HSE06 on r²SCAN geometries run on underdense amorphous InGaZnO4 of density 5.24 g/cm³, O atom (bonded to 1 In and 2 Ga; 3.73 Å from the defect) at an O vacancy (charge 0; the missing O was bonded to 1 In and 2 Zn; nearest metals Zn at 1.6 Å, In at 1.8 Å, Zn at 2.1 Å, Zn at 3.8 Å and In at 4.0 Å) (remark: such values missed their lab check; a learned potential made the glass) finished: electric quadrupole coupling constant C_Q of the O-17 nucleus = 6.24 MHz